{"compound": "Al7Ni", "space_group": "Fm-3m", "system": "Si(Al) defect (next to 12 Al), 1 of 28 replaced", "method": "DFT-LDA", "electronic DOS in a window of about ±0.4 eV centered on the Fermi energy [states/eV per atom]": 0.418}
{"compound": "YLaSbTe", "space_group": "R3m", "method": "r2SCAN meta-GGA", "electronic DOS in a window of about ±0.4 eV centered on the Fermi energy [states/eV per atom]": 0.438}
{"compound": "Mo3NbS7Se", "space_group": "Cm", "method": "r2SCAN+D3(BJ)", "electronic DOS in a window of about ±0.4 eV centered on the Fermi energy [states/eV per atom]": 0.284}
{"compound": "Cu3AgCo", "space_group": "R3m", "method": "vdW-DF2", "electronic DOS in a window of about ±0.4 eV centered on the Fermi energy [states/eV per atom]": 0.591, "spin polarization around the Fermi energy [%]": -45.66, "maximum local spin moment [μB]": 1.458}
{"compound": "ZnTi3O", "space_group": "Cmcm", "method": "HSE06 hybrid DFT", "electronic DOS in a window of about ±0.4 eV centered on the Fermi energy [states/eV per atom]": 0.449}
{"compound": "Al6Rh4CoPt", "space_group": "Amm2", "method": "r2SCAN meta-GGA", "electronic DOS in a window of about ±0.4 eV centered on the Fermi energy [states/eV per atom]": 0.332}
{"compound": "Cu2Au3", "space_group": "Fmmm", "method": "r2SCAN+D3(BJ)", "electronic DOS in a window of about ±0.4 eV centered on the Fermi energy [states/eV per atom]": 0.272}
{"compound": "ZrNb2CN2", "space_group": "P-3m1", "method": "r2SCAN meta-GGA", "electronic DOS in a window of about ±0.4 eV centered on the Fermi energy [states/eV per atom]": 0.372}